monoclinic Ru₃Zn₂Si [No. 10] was studied in r2SCAN+SOC, where its mean density of states in a window of roughly ±0.4 eV centred on EF equals 0.898 states/eV per atom.

monoclinic RbKSb₂S₄ [No. 5] (under biaxial strain of -0.8% in the (001) plane) was studied in r2SCAN+SOC, where its strain-induced change in total energy equals 0.423 meV atom⁻¹ and its average of the two in-plane principal stresses (tension taken as positive) equals -0.273 GPa.

Within OFR2, tetragonal TiRhAg₂ [No. 139] is found to have a volume of 15.3 A^3/atom.

Within MS2, trigonal K₂Sn₂PSb [No. 156] is found to have a volume of 32.9 A^3/atom.

Within rMS-RPBEl, zinc blende gallium nitride (under biaxial strain of -1% in the (110) plane) is found to have a calculated band gap of 1.77 eV. In experiments on unstrained GaN (zincblende, F-43m), the band gap is 3.3 eV (0 K, direct).

Within PBEsol, orthorhombic LuAu₄In [No. 65] is found to have an enthalpy of formation of -0.53 eV/atom.

trigonal Mg₂Al₂S₂Se₃ [No. 164] was studied in HSE06+D3, where its lowest zone-centre optic mode frequency (negative when imaginary) equals 37.24 cm-1.

hexagonal Ti₄Ni₃ [No. 191] was studied in r²SCAN, where its mean density of states in a window of roughly ±0.2 eV centred on EF equals 0.962 states/eV per atom.

Within HSE06, BeMn3Se4 [R3m] (on the lattice of BeZn3Se4) is found to have a maximum site-projected spin moment of 4.514 μ_B.

Within PBEsol, BeCuGaSe3 [Cm] is found to have an enthalpy of formation of -0.55 eV/atom.

Within HSE06, orthorhombic W₃NbC₂N₂ [No. 25] (same cell size and shape as Ta₃NbC₂N₂) is found to have a calculated band gap of 0.00 eV.

hexagonal Ba₃Sr₃B₂P₂O₆ [No. 187] was studied in MS-PBEl, where its enthalpy of formation equals -2.30 eV/atom.

FrAu2CuSe2 [C2/m] was studied in PBEsol, where its electron effective mass m* equals 0.32 m_0.

Within LDA, tetragonal SnCGe₂ [No. 115] is found to have a mean magnitude of the group velocity on the Fermi surface of 5.788 10⁵ m/s.

Within MACE-MPA-0 (machine-learned potential), monoclinic Ca₂Al₃InO₈ [No. 6] is found to have a G_Hill of 64.89 GPa, a Young's modulus E in the Hill approximation of 168.2 GPa, a maximum zone-centre phonon frequency ω_max of the modelled cell of 699.4 cm-1, a CaAl₂O₄–CaIn₂O₄ mixing energy (P21/m endmembers as reference) of 49.54 meV atom⁻¹, a ν_VRH of 0.296 and a polycrystalline P-wave velocity of 7.376 km/s.

orthorhombic La₂Ag₂Al [No. 71] was studied in HSE06, where its volume equals 25.9 A^3/atom.